When sodium indium aluminum selenide (NaInAl2Se4) [I422] is calculated with r²SCAN+rVV10, the ρ is 4.37 g/cm3, the E_compound − E_competing phases is 47 meV/atom and the atomisation energy per atom is 3.74 eV per atom.
Experiment gives MnAlGe (P4/nmm) a density of 5.65 g/cm³ (tetragonal). When Cu2Sb-type manganese aluminum germanide [P4/nmm] is calculated with revTPSS, the ρ is 5.93 g/cm3 and the density of states at the Fermi level is 0.33 per eV per atom.
When YPd2In intermetallic [I4/mmm] is calculated with r2SCAN, the ρ is 8.98 g/cm3, the E_compound − E_competing phases is 44 meV/atom, the atomisation energy per atom is 4.51 eV per atom and the density of states at the Fermi level is 0.34 per eV per atom.
We ran r²SCAN+rVV10 on lanthanum zirconium oxide pyrochlore and found that its magnetic moment per atom is 0.00 μ_B/atom.
When the (001) surface plane of bismuth magnesium telluride (Bi2MgTe4) [Cmc2_1] is calculated with r²SCAN+rVV10, the specific surface energy is 0.23 J m-2.
When BaAu5 intermetallic [P6/mmm] is calculated with r2SCAN, the magnetic moment per atom is 0.00 μ_B/atom.
We ran r2SCAN on scandium thorium nitride (Sc8ThN9) [P-3m1] and found that its magnetic moment per atom is 0.00 μ_B/atom.
We ran r²SCAN+rVV10 on barium platinum iodide (BaPtI) [Pnma] and found that its ρ is 7.45 g/cm3, its E_compound − E_competing phases is 315 meV/atom, its atomisation energy per atom is 4.43 eV per atom and its density of states at the Fermi level is 0.13 per eV per atom.